First-principles data

| formula | symmetry | system | theory | ionization potential [eV] |
|---|---|---|---|---|
| LiCl | - | (10-10) film, about 14 Å thick, with I for the outermost Cl | PBE | 5.7 |
| rock-salt scandium nitride | Fm3̄m, no. 225 | (110) surface, film thickness 9.6 Å | PBE | 3.4 |